Compound, Space group, System, Functional, Remark, Result
I4S2Sb4SeTe, Pm, superlattice with 1/1 periodicity, PET-MAD-S 1.6+D3(BJ) (machine-learned potential), -, Voigt–Reuss–Hill shear modulus 9.98 GPa; Hill-averaged Young's modulus 25.61 GPa; largest normal-mode wavenumber at the simulation cell's Brillouin-zone center 322.5 cm^-1; Poisson's ratio from the Hill-averaged bulk and shear moduli 0.283
SnSe2, -, "sheet, two layers, parallel, Se over Se", r2SCAN, -, electron affinity 5.26 eV
C4NbSb2Ta, P3m1, superlattice with 1/1 periodicity, r2SCAN+D3(BJ), -, density ρ 6.386 g cm⁻³; mean NN distance 2.097 angstrom; length of lattice vector a 3.379 angstrom; c 14.87 angstrom; average distance from Nb to its 4 nearest neighbors 2.047 angstrom; average distance from Ta to its 4 nearest neighbors 2.048 angstrom
InGaS2, -, "sheet, two layers, parallel, S over In", HSE06@PBE, doubtful, electron affinity 4.62 eV
WSiGe, Cmmm, 1 + 1 superlattice, LDA, -, enthalpy of formation -0.21 eV atom⁻¹
GaInO3, R3c, -, revPBE, doubtful: it includes the strain energy of another functional's geometry, enthalpy of formation -1.50 eV atom⁻¹
BrNNb, -, "nanosheet, two monolayers stacked with a 180° twist, bromine above nitrogen", MS2, -, calculated band-gap energy 0.00 eV
GaInSe2, -, "nanosheet, 2L, θ = 180°, Se-over-hollow registry", PBE+D3(BJ), -, "calculated direct gap Eg,dir 1.061 eV"